[ωB97M-V/C-PCM//B3LYP-D4] the aqueous cleavage of the In-O bond of In(OH)2(H2O)-OGa(OH)2(H2O) (a cluster model of an oxide of In, Ga, Zn or Sn, such as IGZO or ITO) by H3PO4, 3 further explicit waters, etchant at 1 mol/L, a path on which the metal first binds the new group (remark: this method missed its lab check; includes the metal's uptake of water; the metal may hold too few waters; forms with a further bridge, which can be much lower, were left out): Gibbs energy of the reactant complex relative to the separated reactants (25 °C) = -87.4 kJ/mol, Gibbs energy of the first transition state relative to the separated reactants (In-O forms, 25 °C) = -41.1 kJ/mol, Gibbs energy of the first intermediate relative to the separated reactants (with the bond whole and a new group other than water on the metal, 25 °C) = -71.3 kJ/mol, Gibbs energy of the second transition state relative to the separated reactants (2 H transfers, 25 °C) = -66.3 kJ/mol, Gibbs energy of the second intermediate relative to the separated reactants (with the bond whole and a new group other than water on the metal, 25 °C) = -90.7 kJ/mol, Gibbs energy of the third transition state relative to the separated reactants (In-O breaks, 25 °C) = -43.6 kJ/mol
[DLPNO-CCSD(T)/CBS//B3LYP-D4 plus ωB97M-V/SMD solvation] Si-N cleavage reaction in silicon nitride wet etching by aqueous HF2⁻ (model cluster Si(NH2)2F-NHSiH3), no further explicit waters, etchant at 1 mol/L, associative path (remark: this method missed its lab check; with so few waters the separated reactants lie too high, so the etchant seems too reactive): Gibbs energy of the reactant complex relative to the separated reactants (25 °C) = 13.8 kJ/mol, Gibbs energy of the first transition state relative to the separated reactants (Si-F forms, 25 °C) = 32.6 kJ/mol, Gibbs energy of the first intermediate relative to the separated reactants (adduct, 25 °C) = 5.3 kJ/mol, Gibbs energy of the second transition state relative to the separated reactants (H transfer, 25 °C) = 32.3 kJ/mol, Gibbs energy of the second intermediate relative to the separated reactants (adduct, 25 °C) = 15.4 kJ/mol, Gibbs energy of the third transition state relative to the separated reactants (Si-N breaks, 25 °C) = 28.4 kJ/mol
[LC-ωPBE-D3(BJ)/SMD//B3LYP-D4] aqueous cleavage of the Ge-N bond of Ge(OH)3-NHGeH3 (a cluster model of germanium oxynitride) by HF2⁻, extra explicit waters: 3, etchant: 1 M, mechanism: associative (remark: this method missed its lab check): Gibbs energy of the reactant complex relative to the separated reactants (25 °C) = 17.7 kJ/mol, Gibbs energy of the first transition state relative to the separated reactants (Ge-F forms, 25 °C) = 29.2 kJ/mol, Gibbs energy of the first intermediate relative to the separated reactants (adduct, 25 °C) = -16.5 kJ/mol, Gibbs energy of the second transition state relative to the separated reactants (Ge-F forms, 25 °C) = 12.3 kJ/mol, Gibbs energy of the second intermediate relative to the separated reactants (adduct, 25 °C) = -13.6 kJ/mol, Gibbs energy of the third transition state relative to the separated reactants (Ge-N breaks, 25 °C) = 23.2 kJ/mol
[ωB97M-V/SMD//B3LYP-D4] Ti-N bond-breaking reaction in wet etching of an oxidized titanium nitride surface (modeled as the cluster Ti(OH)3-NHTi(OH)3) by aqueous HBr, 1 M pre-complexed etchant, +3 explicit H2O, new metal-ligand bond forms first (remark: this method missed its lab check; includes the metal's uptake of water; the metal may hold too few waters; forms with a further bridge, which can be much lower, were left out): Gibbs energy of the reactant complex relative to the separated reactants (25 °C) = -52.2 kJ/mol, Gibbs energy of the intermediate relative to the separated reactants (with the bond whole and a new group other than water on the metal, 25 °C) = -37.5 kJ/mol, Gibbs energy of the second transition state relative to the separated reactants (Ti-N breaks, 25 °C) = -17.5 kJ/mol, Gibbs energy of the product complex relative to the separated reactants (25 °C) = -74.5 kJ/mol
[PBE0-D3(BJ)/SMD//B3LYP-D4] the aqueous cleavage of the B-F bond of [B(OH)3-F]⁻ by water, 3 further explicit waters, in pure water, dissociative path (remark: this method missed its lab check): Gibbs energy of the reactant complex relative to the separated reactants (25 °C) = 4.9 kJ/mol, Gibbs energy of the first transition state relative to the separated reactants (B-F breaks, 25 °C) = 34.8 kJ/mol, Gibbs energy of the intermediate relative to the separated reactants (with the bond broken and nothing in its place, 25 °C) = -3.4 kJ/mol, Gibbs energy of the second transition state relative to the separated reactants (B-O forms, 25 °C) = 37.4 kJ/mol, Gibbs energy of the product complex relative to the separated reactants (25 °C) = 29.9 kJ/mol
[r²SCAN-D4/SMD//B3LYP-D4] Ta–O bond-breaking reaction of the Ta2O5 model cluster TaO(OH)2-OTaO(OH)2 with AcOH in water, 3 additional explicit waters, etchant concentration 1 mol/L, via initial coordination of the entering group to the metal (remark: this method missed its lab check; includes the metal's uptake of water; the metal may hold too few waters; forms with a further bridge, which can be much lower, were left out): Gibbs energy of the reactant complex relative to the separated reactants (25 °C) = -63.2 kJ/mol, Gibbs energy of the first transition state relative to the separated reactants (Ta-O forms, 25 °C) = -57.7 kJ/mol, Gibbs energy of the first intermediate relative to the separated reactants (with the bond whole and a new group other than water on the metal, 25 °C) = -103.4 kJ/mol, Gibbs energy of the second transition state relative to the separated reactants (H transfer, 25 °C) = -95.8 kJ/mol, Gibbs energy of the second intermediate relative to the separated reactants (with the bond whole and a new group other than water on the metal, 25 °C) = -91.6 kJ/mol, Gibbs energy of the third transition state relative to the separated reactants (Ta-O breaks, 25 °C) = -30.4 kJ/mol
[ωB97M-V/C-PCM//B3LYP-D4] Ge–H bond scission by HF2⁻(aq) in the SiGe model cluster Ge(SiH3)(OH)2–H, extra explicit waters: 3, etchant: 1 M, mechanism: associative (remark: this method missed its lab check): Gibbs energy of the reactant complex relative to the separated reactants (25 °C) = 16.5 kJ/mol, Gibbs energy of the first transition state relative to the separated reactants (Ge-F forms and H transfer, 25 °C) = 49.9 kJ/mol, Gibbs energy of the intermediate relative to the separated reactants (adduct, 25 °C) = 31.8 kJ/mol, Gibbs energy of the second transition state relative to the separated reactants (Ge-H breaks and H transfer, 25 °C) = 104.9 kJ/mol, Gibbs energy of the product complex relative to the separated reactants (25 °C) = -25.5 kJ/mol
[LC-ωPBE-D3(BJ)/SMD//B3LYP-D4] aqueous cleavage of the Ti-N bond of Ti(NH2)3-NHTi(NH2)3 (a cluster model of a nitrogen-rich nitride of Ti) by HF2⁻, 3 additional explicit waters, etchant concentration 1 mol/L, via initial coordination of the entering group to the metal (remark: this method missed its lab check; includes the metal's uptake of water; the metal may hold too few waters; forms with a further bridge, which can be much lower, were left out): Gibbs energy of the reactant complex relative to the separated reactants (25 °C) = -372.9 kJ/mol, Gibbs energy of the first transition state relative to the separated reactants (Ti-F forms, 25 °C) = -352.3 kJ/mol, Gibbs energy of the intermediate relative to the separated reactants (with the bond whole and a new group other than water on the metal, 25 °C) = -391.0 kJ/mol, Gibbs energy of the second transition state relative to the separated reactants (Ti-N breaks, 25 °C) = -354.0 kJ/mol, Gibbs energy of the product complex relative to the separated reactants (25 °C) = -416.1 kJ/mol
[PBE0-D3(BJ)/SMD//B3LYP-D4] aqueous oxidation of the Ge-Ge bond of GeH(SiH3)2-GeH3 (a cluster model of SiGe) by peracetic acid, one-step oxidation pathway at c_etchant = 1 M, model with 3 additional explicit H₂O (remark: this method missed its lab check): Gibbs energy of the reactant complex relative to the separated reactants (25 °C) = 19.7 kJ/mol, Gibbs energy of the transition state relative to the separated reactants (2 Ge-O bonds form, Ge-Ge breaks and O-O breaks, 25 °C) = 135.2 kJ/mol, Gibbs energy of the product complex relative to the separated reactants (25 °C) = -306.6 kJ/mol
[PBE0-D3(BJ)/SMD//B3LYP-D4] H3O⁺-mediated hydrolysis of the Si–O bond of Si(OCH2CH3)3-OCH2CH3 in water, extra explicit waters: 3, etchant: 1 M, mechanism: associative (remark: this method missed its lab check; probably too high, as the hydronium must stay beside the bond): Gibbs energy of the reactant complex relative to the separated reactants (25 °C) = 10.5 kJ/mol, Gibbs energy of the first transition state relative to the separated reactants (Si-O forms and H transfer, 25 °C) = 86.0 kJ/mol, Gibbs energy of the intermediate relative to the separated reactants (adduct, 25 °C) = 66.0 kJ/mol, Gibbs energy of the second transition state relative to the separated reactants (Si-O breaks and H transfer, 25 °C) = 78.0 kJ/mol, Gibbs energy of the product complex relative to the separated reactants (25 °C) = 14.6 kJ/mol
[ωB97M-V/SMD//B3LYP-D4] the aqueous cleavage of the Si-Cl bond of Si(OSiH3)(OH)2-Cl (a cluster model of SiO2 with leftover Cl) by HF2⁻, 3 further explicit waters, etchant at 1 mol/L, associative path (remark: this method missed its lab check): Gibbs energy of the reactant complex relative to the separated reactants (25 °C) = 3.7 kJ/mol, Gibbs energy of the first transition state relative to the separated reactants (Si-F forms, 25 °C) = 25.5 kJ/mol, Gibbs energy of the intermediate relative to the separated reactants (adduct, 25 °C) = -3.1 kJ/mol, Gibbs energy of the second transition state relative to the separated reactants (Si-Cl breaks, 25 °C) = 0.7 kJ/mol, Gibbs energy of the product complex relative to the separated reactants (25 °C) = -52.9 kJ/mol
[r²SCAN-D4/SMD//B3LYP-D4] the aqueous cleavage of the Si-Si bond of Si(OSiH3)3-SiH3 (a cluster model of silicon under its native oxide) by HF, 3 further explicit waters, etchant at 1 mol/L, associative path (remark: this method missed its lab check): Gibbs energy of the reactant complex relative to the separated reactants (25 °C) = 36.3 kJ/mol, Gibbs energy of the first transition state relative to the separated reactants (Si-F forms and 2 H transfers, 25 °C) = 52.0 kJ/mol, Gibbs energy of the first intermediate relative to the separated reactants (adduct, 25 °C) = 47.7 kJ/mol, Gibbs energy of the second transition state relative to the separated reactants (Si-Si breaks, 25 °C) = 99.3 kJ/mol, Gibbs energy of the second intermediate relative to the separated reactants (with the bond broken and a new group on the center, 25 °C) = 87.9 kJ/mol, Gibbs energy of the third transition state relative to the separated reactants (H transfer, 25 °C) = 87.2 kJ/mol
[PBE0-D3(BJ)/SMD//B3LYP-D4] F⁻-induced Ge–Si bond scission in the SiGe model cluster GeH2(SiH3)-SiH3 in water, 3 extra explicit H2O, [etchant] = 1 M, direct route, no adduct (remark: this method missed its lab check): Gibbs energy of the reactant complex relative to the separated reactants (25 °C) = 36.8 kJ/mol, Gibbs energy of the first transition state relative to the separated reactants (Ge-F forms, Ge-O forms and Ge-Si breaks, 25 °C) = 174.1 kJ/mol, Gibbs energy of the intermediate relative to the separated reactants (with the bond broken and a new group on the center, 25 °C) = 168.4 kJ/mol, Gibbs energy of the second transition state relative to the separated reactants (H transfer, 25 °C) = 168.3 kJ/mol, Gibbs energy of the product complex relative to the separated reactants (25 °C) = 74.8 kJ/mol
[ωB97M-V/C-PCM//B3LYP-D4] the aqueous oxidation of the Si-Si bond of SiH(OSiH3)2-SiH3 (a cluster model of silicon's native oxide) by HO2⁻, 3 further explicit waters, etchant at 1 mol/L, multistep oxidation (remark: this method missed its lab check): Gibbs energy of the reactant complex relative to the separated reactants (25 °C) = 34.3 kJ/mol, Gibbs energy of the intermediate relative to the separated reactants (adduct, 25 °C) = -18.5 kJ/mol, Gibbs energy of the second transition state relative to the separated reactants (Si-O forms, Si-Si breaks and O-O breaks, 25 °C) = 19.2 kJ/mol, Gibbs energy of the product complex relative to the separated reactants (25 °C) = -561.6 kJ/mol
[PBE0-D3(BJ)/SMD//B3LYP-D4] the aqueous cleavage of the Si-Si bond of SiH(OH)2-SiH3 (a cluster model of silicon) by HF2⁻, 3 further explicit waters, etchant at 1 mol/L, associative path (remark: this method missed its lab check): Gibbs energy of the reactant complex relative to the separated reactants (25 °C) = 6.7 kJ/mol, Gibbs energy of the first transition state relative to the separated reactants (Si-F forms, 25 °C) = 51.2 kJ/mol, Gibbs energy of the first intermediate relative to the separated reactants (adduct, 25 °C) = 32.0 kJ/mol, Gibbs energy of the second transition state relative to the separated reactants (Si-Si breaks, 25 °C) = 57.7 kJ/mol, Gibbs energy of the second intermediate relative to the separated reactants (with the bond broken and a new group on the center, 25 °C) = 29.8 kJ/mol, Gibbs energy of the third transition state relative to the separated reactants (H transfer, 25 °C) = 34.2 kJ/mol
[LC-ωPBE-D3(BJ)/SMD//B3LYP-D4] water-induced Ga–As bond scission in aqueous Ga(OH)2(H2O)-AsH2 (a molecular model of GaAs), hydrolyzed in pure water, 4 more waters included explicitly (remark: this method missed its lab check; includes the metal's uptake of water; the metal may hold too few waters): Gibbs energy of the reactant complex relative to the separated reactants (25 °C) = -7.0 kJ/mol, Gibbs energy of the first transition state relative to the separated reactants (H transfer, 25 °C) = 59.6 kJ/mol, Gibbs energy of the intermediate relative to the separated reactants (with the bond whole and no new group other than water on the metal, 25 °C) = 22.5 kJ/mol, Gibbs energy of the product complex relative to the separated reactants (25 °C) = 2.4 kJ/mol
[PBE0-D3(BJ)/SMD//B3LYP-D4] acid hydrolysis of the Si–N bond in the silicon nitride cluster model Si(NH2)2(OH)-NHSiH3 by H3O⁺ in aqueous solution, no further explicit waters, etchant at 1 mol/L, associative path (remark: this method missed its lab check; with so few waters the separated reactants lie too high, so the etchant seems too reactive): Gibbs energy of the reactant complex relative to the separated reactants (25 °C) = -94.7 kJ/mol, Gibbs energy of the first transition state relative to the separated reactants (Si-O forms and H transfer, 25 °C) = -26.8 kJ/mol, Gibbs energy of the first intermediate relative to the separated reactants (adduct, 25 °C) = -141.5 kJ/mol, Gibbs energy of the second transition state relative to the separated reactants (H transfer, 25 °C) = -27.6 kJ/mol, Gibbs energy of the second intermediate relative to the separated reactants (adduct, 25 °C) = -117.7 kJ/mol, Gibbs energy of the third transition state relative to the separated reactants (Si-N breaks, 25 °C) = -96.7 kJ/mol
[ωB97M-V/C-PCM//B3LYP-D4] attack by H2O2, with retention of its O–O bond, that ruptures the Ge–O bond of a GeCl3-OGeH3 cluster representing GeO2 in aqueous medium, extra explicit waters: 3, etchant: 1 M, mechanism: associative (remark: this method missed its lab check): Gibbs energy of the reactant complex relative to the separated reactants (25 °C) = 33.4 kJ/mol, Gibbs energy of the first transition state relative to the separated reactants (Ge-O forms, 25 °C) = 48.3 kJ/mol, Gibbs energy of the first intermediate relative to the separated reactants (adduct, 25 °C) = 31.8 kJ/mol, Gibbs energy of the second transition state relative to the separated reactants (H transfer, 25 °C) = 51.4 kJ/mol, Gibbs energy of the second intermediate relative to the separated reactants (adduct, 25 °C) = 48.2 kJ/mol, Gibbs energy of the third transition state relative to the separated reactants (H transfer, 25 °C) = 55.9 kJ/mol
[LC-ωPBE-D3(BJ)/SMD//B3LYP-D4] the aqueous cleavage of the Si-O bond of Si(OH)2F-OSi(OH)3 (a cluster model of SiO2) by water (helped by F⁻), 3 further explicit waters, etchant at 1 mol/L, associative path (remark: this method missed its lab check): Gibbs energy of the reactant complex relative to the separated reactants (25 °C) = -8.8 kJ/mol, Gibbs energy of the first intermediate relative to the separated reactants (adduct, 25 °C) = 20.2 kJ/mol, Gibbs energy of the second transition state relative to the separated reactants (H transfer, 25 °C) = 29.8 kJ/mol, Gibbs energy of the second intermediate relative to the separated reactants (adduct, 25 °C) = 26.5 kJ/mol, Gibbs energy of the third transition state relative to the separated reactants (Si-O breaks and H transfer, 25 °C) = 50.7 kJ/mol, Gibbs energy of the product complex relative to the separated reactants (25 °C) = 11.4 kJ/mol
[LC-ωPBE-D3(BJ)/SMD//B3LYP-D4] F⁻-induced Ge–O bond scission in the GeO2 model cluster Ge(OH)F2-OGe(OH)3 in water, extra explicit waters: 3, etchant: 1 M, mechanism: associative (remark: this method missed its lab check): Gibbs energy of the reactant complex relative to the separated reactants (25 °C) = 9.2 kJ/mol, Gibbs energy of the first intermediate relative to the separated reactants (adduct, 25 °C) = -30.2 kJ/mol, Gibbs energy of the second transition state relative to the separated reactants (Ge-O forms, 25 °C) = -18.2 kJ/mol, Gibbs energy of the second intermediate relative to the separated reactants (adduct, 25 °C) = -30.1 kJ/mol, Gibbs energy of the third transition state relative to the separated reactants (3 H transfers, 25 °C) = -7.4 kJ/mol, Gibbs energy of the third intermediate relative to the separated reactants (adduct, 25 °C) = -17.7 kJ/mol
[ωB97M-V/C-PCM//B3LYP-D4] the aqueous oxidation of the Ga-N bond of Ga(OH)2(H2O)-NH2 (a cluster model of GaN) by H2O2, 3 further explicit waters, etchant at 1 mol/L, multistep oxidation (remark: this method missed its lab check; includes the metal's uptake of water; the metal may hold too few waters): Gibbs energy of the reactant complex relative to the separated reactants (25 °C) = 5.8 kJ/mol, Gibbs energy of the first transition state relative to the separated reactants (Ga-O forms and 2 H transfers, 25 °C) = 59.5 kJ/mol, Gibbs energy of the intermediate relative to the separated reactants (with the bond whole and a new group other than water on the metal, 25 °C) = 8.9 kJ/mol, Gibbs energy of the product complex relative to the separated reactants (25 °C) = -88.2 kJ/mol
[LC-ωPBE-D3(BJ)/SMD//B3LYP-D4] cleavage of the Ga–O bond in the Ga(OH)2(H2O)–OSn(OH)3 cluster (a model of In, Ga, Zn or Sn oxide, e.g. IGZO or ITO) by aqueous HF, 3 additional explicit waters, etchant concentration 1 mol/L, via initial coordination of the entering group to the metal (remark: this method missed its lab check; includes the metal's uptake of water; the metal may hold too few waters; forms with a further bridge, which can be much lower, were left out): Gibbs energy of the reactant complex relative to the separated reactants (25 °C) = -29.8 kJ/mol, Gibbs energy of the first transition state relative to the separated reactants (Ga-F forms and H transfer, 25 °C) = -7.1 kJ/mol, Gibbs energy of the intermediate relative to the separated reactants (with the bond whole and a new group other than water on the metal, 25 °C) = -80.1 kJ/mol, Gibbs energy of the second transition state relative to the separated reactants (Ga-O breaks, 25 °C) = -30.8 kJ/mol, Gibbs energy of the product complex relative to the separated reactants (25 °C) = -45.6 kJ/mol
[LC-ωPBE-D3(BJ)/SMD//B3LYP-D4] the aqueous cleavage of the Si-O bond of Si(NH2)3-OSiH3 (a cluster model of silicon oxynitride) by HF with H3O⁺, 3 further explicit waters, etchant at 1 mol/L, its parts already together, associative path (remark: this method missed its lab check): Gibbs energy of the reactant complex relative to the separated reactants (25 °C) = -34.7 kJ/mol, Gibbs energy of the first transition state relative to the separated reactants (Si-F forms and 2 H transfers, 25 °C) = -20.7 kJ/mol, Gibbs energy of the first intermediate relative to the separated reactants (adduct, 25 °C) = -65.7 kJ/mol, Gibbs energy of the second intermediate relative to the separated reactants (adduct, 25 °C) = -114.4 kJ/mol, Gibbs energy of the third transition state relative to the separated reactants (Si-O forms, 25 °C) = -76.2 kJ/mol, Gibbs energy of the third intermediate relative to the separated reactants (adduct, 25 °C) = -108.4 kJ/mol
[r²SCAN-D4/SMD//B3LYP-D4] aqueous cleavage of the Si-H bond of Si(SiH3)(CH3)(OH)-H (a cluster model of silicon with carbon) by HF2⁻, extra explicit waters: 3, etchant: 1 M, mechanism: associative (remark: this method missed its lab check): Gibbs energy of the reactant complex relative to the separated reactants (25 °C) = 15.2 kJ/mol, Gibbs energy of the first transition state relative to the separated reactants (Si-F forms and 2 H transfers, 25 °C) = 56.9 kJ/mol, Gibbs energy of the intermediate relative to the separated reactants (adduct, 25 °C) = 42.4 kJ/mol, Gibbs energy of the second transition state relative to the separated reactants (Si-H breaks and H transfer, 25 °C) = 48.3 kJ/mol, Gibbs energy of the product complex relative to the separated reactants (25 °C) = -78.9 kJ/mol